Computed values

formula & space group & method & remark & formation energy per atom [eV per atom] \\
\hline
Nb$_5$TaN$_3$ & Cm & r2SCAN & - & -1.1 \\
V$_2$Sr$_2$BaO$_8$ & R3m & HSE06 & - & -2.9 \\
SrAuSn3 & I4mm & LDA & - & -0.5 \\
AgLiPdY$_3$ & I4/mmm & HSE06 & - & -0.4 \\
ScZnGaAl & Pmmm & SevenNet-l3i5 (machine-learned potential) & - & -0.5 \\
Mg$_3$PCl$_3$ & Pm$\bar{3}$m & PET-OMAD-S (machine-learned potential) & - & -1.4 \\
PdV$_2$N & R3m & PBEsol & - & -0.8 \\
VTaNbIr & F-43m & optB88-vdW & - & -0.4 \\
VMoN$_2$ & P$\bar{6}$ & PBEsol & - & -1.0 \\
Bi$_2$Ni$_2$LaBa & P$\bar{3}$m1 & SevenNet-0 (machine-learned potential) & - & -0.6 \\
MgSc$_2$S$_4$ & R3m & r2SCAN & - & -1.9 \\
NbTl$_2$FrS$_4$ & I$\bar{4}$2m & PET-MAD-S 1.6+D3(BJ) (machine-learned potential) & - & -1.1 \\
W2Al2S5O3 & P1 & LDA & doubtful: it includes the strain energy of another functional's geometry & -1.4 \\
Y3CuZn2Al3 & P-62m & BLYP & - & -0.5 \\
Ge$_4$SSe$_2$Te & R3m & PET-MAD-S 1.6 (machine-learned potential) & - & -0.1 \\
Nb$_3$HfN$_4$ & I4/mmm & r2SCAN & - & -1.3 \\
ZnMgSeS & I4$_1$md & HSE06 & - & -1.0 \\
La$_2$MgSc & Pmm2 & MS0 & - & 0.0 \\
MgPdCuSi & F-43m & MACE-MPA-0 (machine-learned potential) & - & -0.3 \\
Ni2Ag2SnSb & P4mm & OFR2 & - & 0.0 \\
CsKLi2ZrS4 & P2 & r2SCAN & - & -1.6 \\
Ga$_2$AlPdSr$_2$ & P$\bar{6}$m2 & PBEsol & - & -0.5 \\
Al$_4$AsBi$_3$ & P$\bar{4}$3m & PBEsol+D3 & doubtful: it includes the strain energy of another functional's geometry & 0.0 \\
Sn$_7$Si & R3m & r2SCAN & - & 0.1 \\
AuMgCsSe$_2$ & Cmme & AM05 & - & -0.9 \\
GaInSTe & P$\bar{3}$m1 & HSE06+D3(BJ) & - & -0.5 \\
Pd$_2$TaTiSi$_2$ & Amm2 & TM & doubtful: it relaxed to a cell whose proportions differ from the given one's by over 8% & -0.4 \\
GaIn$_2$PSb$_2$ & P$\bar{4}$m2 & LDA & doubtful: it includes the strain energy of another functional's geometry & -0.1 \\
PtRu$_2$Sc$_3$ & Cmmm & PBEsol & - & -0.8 \\
Au2AgSn2 & P3m1 & PET-OMat-S (machine-learned potential) & - & -0.1 \\
RhMo & P4/mmm & PBEsol & - & -0.2 \\
SnAl$_2$BaO$_6$ & P$\bar{3}$m1 & optB88-vdW & doubtful: it includes the strain energy of another functional's geometry & -2.5 \\